| Formula | Symmetry | Case | Functional | Result |
|---|---|---|---|---|
| stannite-type Cu2CdSnTe4 | - | -0.8% uniaxial strain along [001] | DFT-LDA | energy relative to the unstrained structure 0.239 meV atom⁻¹; σ_uniaxial (tensile > 0) -0.304 GPa |
| cobalt phosphosulphide | Pmn21 | +2% uniaxial strain along [100], other dimensions held | revTPSS | energy relative to the unstrained structure 4.521 meV atom⁻¹; σ_uniaxial (tensile > 0) 5.476 GPa |
| rhombohedral graphite (carbon) | - | +2% uniaxial strain along [11-20], other dimensions held | SCAN+rVV10 | energy relative to the unstrained structure 11.44 meV atom⁻¹; σ_uniaxial (tensile > 0) 21.05 GPa |
| dicopper oxide | Pn-3m | +3% uniaxial strain along [110], other dimensions held | rigid-ion Morse (force field) | energy relative to the unstrained structure 4.606 meV atom⁻¹; σ_uniaxial (tensile > 0) 3.742 GPa |
| yttrium monoaluminate | Imma | -1% uniaxial strain along [100] | SCAN+rVV10 | energy relative to the unstrained structure 1.345 meV atom⁻¹; σ_uniaxial (tensile > 0) -3.787 GPa |
| copper zirconium sulfide Cu4ZrS4 | I-42m | -0.8% biaxial strain in the (110) plane | MACE-MPA-0 (machine-learned potential) | energy relative to the unstrained structure 1.026 meV atom⁻¹; mean biaxial stress (tension positive) -1.121 GPa |
| ZrNiCuAl intermetallic | F-43m | +1.5% biaxial strain in the (001) plane | MACE-MPA-0 (machine-learned potential) | energy relative to the unstrained structure 3.286 meV atom⁻¹; mean biaxial stress (tension positive) 2.400 GPa |
| lanthanum yttrium tantalum oxide LaYTa2O8 | P2 | -1.2% biaxial strain in the (001) plane | r2SCAN meta-GGA | energy relative to the unstrained structure 2.924 meV atom⁻¹; mean biaxial stress (tension positive) -3.054 GPa |